Simulation summary

Formula, Space group, System, Functional, Remark, Result
hexagonal Ti3SiC2, P63/mmc, substitutional vanadium on the silicon site, RPBE on r2SCAN geometries, -, V magnetic moment 0 μ_B
pristine GaAs(110), -, "etch step *GaCl + Cl2(g) → *GaCl-Cl + Cl (on 1 As), where Cl is shared with Ga (Cl2 splitting its Cl-Cl bond; once the site has reacted with 1 Cl2), 1.35 nm² surface cell", RPBE//r2SCAN+rVV10, not checked against measurements; a barrierless path may exist; a higher saddle may lie on the way; a lower path may exist; the molecule first splits at other atoms; the saddle covers only a later part of the step; the saddle covers only part of the step, reverse barrier height 0.27 eV
wurtzite AlN, P63mc, "Au_{Al} defect, charge -1, spin 1/2, about C3v symmetry, nucleus: Al with 4 N at 1.86 to 1.91 Å, 3.11 Å from the atom with the most spin, mean of 3 alike", DFT-HSE06, the isotropic part lacks core polarization, smallest-magnitude principal value of the ²⁷Al hyperfine tensor -11.7 MHz; intermediate-magnitude principal value of the ²⁷Al hyperfine tensor -12.0 MHz; largest-magnitude principal component of A(²⁷Al) -13.0 MHz
amorphous In-Zn oxide (In:Zn = 2:1), -, "O atom (bonded to 2 In and 2 Zn; 3.48 Å from the defect) at interstitial H (charge +1; as a hydroxyl; nearest metals Zn at 2.5 Å, In at 2.6 Å, In at 2.7 Å, In at 3.1 Å and Zn at 3.1 Å)", LAK on r2SCAN geometries, such values missed their lab check; a learned potential made the glass; includes a lasting rearrangement of the glass, ¹⁷O NMR quadrupolar coupling parameter C_Q 2.45 MHz
clean amorphous InGaZnO4 after addition of HCl at 3.4 nm⁻², -, "recoil ejection of Cl from the surface, Cl atom 0.01 Å below the topmost atom, with 1 Cl-In bond to the surface, recoil along the outward surface normal, 1.16 nm² cell, 0 K", DFT-r2SCAN, a learned potential made the glass; on a coarse k-mesh that may miss the band edges, calculated band gap E_g of the slab prior to recoil 2.20 eV
gaseous Ru(allyl)Cl(CO)2, -, name: (allyl)dicarbonylchlororuthenium, binary-encounter-Bethe (BEB) theory on G0W0 levels//ωB97X-D3(BJ), not checked against measurements, total cross section for ionization by electron impact at 10 eV 0.292 Å²; total cross section for ionization by electron impact at 12 eV 1.51 Å²; total cross section for ionization by electron impact at 15 eV 4.01 Å²; total cross section for ionization by electron impact at 20 eV 8.73 Å²; total cross section for ionization by electron impact at 30 eV 16.0 Å²; total cross section for ionization by electron impact at 50 eV 21.9 Å²
hexagonal V2AlC, P63/mmc, "vacancy-mediated migration of calcium, replacing aluminum, with an aluminum-site vacancy as its partner", optB86b-vdW on r2SCAN geometries, not checked against measurements, binding energy of the solute–vacancy pair (positive values mean binding) 0.08 eV
(100) surface of Si0.5Ge0.5 in the 2×1 reconstruction with one Cl at each end of every dimer, -, "etch step Cl2(g) → Cl (held as an anion, near the surface but with no covalent bond to it) + Cl (on a further Ge and a further Si), with the surface's Ge-Si parted (the first reaction of Cl2 near the Si-Ge back bond of (*Ge)2(*GeCl)SiCl), near the site: one Ge that starts bonded to Si at 2.38, Ge at 2.44, Ge at 2.44 and Ge at 2.45 Å, 1.22 nm² cell", r2SCAN+rVV10, this method missed its lab check on barriers; another bond may react more easily; one random arrangement of the alloy, E_a (from the adsorbed state) 0.54 eV; energy of the transition state with respect to the infinitely separated reactants 0.33 eV; reverse barrier height 0.66 eV; ΔE‡_overall (maximum of E_j − E_i with state j after state i) 0.54 eV